Simulation summary

According to PBEsol, Co2AgAl (space group P3m1) has a net spin moment of 0.78 μ_B/atom.
At the LDA level, a (100)-oriented film of HfRhSi (about 13 Å thick, with Nb for the outermost Hf) shows a net spin moment of 0.01 μ_B/atom.
At the MS1 level, Ta2Cr2MoFe (space group C2/m) shows a net spin moment of 0.54 μ_B/atom.
According to PBEsol, a (100)-oriented film of HfTi2Al2 (about 7 Å thick (on the ordered crystal's own axes), with Mg for the outermost Al) (remark: doubtful) has a net spin moment of 0.11 μ_B/atom.
According to HSEsol, a (100)-oriented surface of Fe2PtNi (space group I-4m2) (7.3 Å film) has a net spin moment of 1.94 μ_B/atom.
According to PBEsol, a (110)-oriented surface of VCrFe2 (space group F-43m) (8.0 Å film) has a net spin moment of 0.76 μ_B/atom.
According to LDA, Mn5Ge3 (space group Im-3m) has a net spin moment of 0.61 μ_B/atom. In the lab, Mn5Ge3 (hexagonal Mn5Si3 (D8_8) type, P63/mcm) shows a saturation moment per atom of 1.56 μB (earlier measurement).
At the r2SCAN level, Ti4TaCo5 (space group P4/mmm) shows a net spin moment of 0.56 μ_B/atom.
According to LDA, Pu2ZnGa3 (space group R-3m) has a net spin moment of 1.77 μ_B/atom.
According to PBEsol+SOC, Y2Fe3Al (space group P63/mmc) has a net spin moment of 0.77 μ_B/atom.
According to HSE06, a (11-20)-oriented surface of ordered MnAs0.5Sb0.5 (space group P-6m2) (3.7 Å film) has a net spin moment of 2.00 μ_B/atom.
At the r2SCAN level, a (10-10)-oriented film of Zr2NiZn3 (about 9 Å thick (on the ordered crystal's own axes)) shows a net spin moment of 0.29 μ_B/atom.
According to HSE06, the (010) surface of Na2AuCoO4 (space group Amm2) (7.2 Å film) (remark: not the ground state) has a net spin moment of 0.25 μ_B/atom.
According to r²SCAN-L, Tl2RuCl2Br4 (space group C2/m) has a net spin moment of 0.22 μ_B/atom.
According to HSE06, a (10-10)-oriented surface of FePt3 (space group P6_3/mmc) (9.5 Å film) has a net spin moment of 1.29 μ_B/atom.
According to HSE06, the (100) surface of FePd3 (space group I4/mmm) (7.7 Å film) has a net spin moment of 1.04 μ_B/atom.